First-principles data

PBEsol gives the (10-10) surface of Pb3Se2Te (P-3m1) (11.4 Å film) a calculated bandgap energy of 0.76 eV.
optB88-vdW gives a neutral vacant zinc site (site 2 of 4) in Cd2Zn4S3Se3 (Pm, #6) (24-atom supercell, elemental reference states) (remark: doubtful: it includes the strain energy of another functional's geometry) a formation energy E_f of 3.34 eV.